We ran ωB97X-D3(BJ) on gaseous InMe3(NH3)⁺ (doublet, cation of: amminetrimethylindium) and found that its zero-point energy is 3.893 eV. We ran ωB97X-D3(BJ) on gaseous SeF6 (name: selenium hexafluoride) and found that its zero-point energy is 0.482 eV, its lowest harmonic wavenumber is 264 cm-1 and its highest harmonic wavenumber is 797 cm-1.